compound, symmetry, system, functional, remark, threshold defect concentration (lowering the lattice thermal conductivity at 300 K by 10%) [cm⁻³], threshold defect concentration (lowering the lattice thermal conductivity at 300 K by 50%) [cm⁻³]
3C-SiC, F-43m, "interstitial N, neutral, 1 unpaired electron", HSE06 (partly with r²SCAN force constants) + T-matrix and Boltzmann transport, "the same calculation in r2SCAN missed its lab check; leaves out scattering by the defect's spin or reorientation; may not be converged in the phonon mesh; from a small supercell, whose images affect the defect strongly", 3.7e+18, 7.3e+19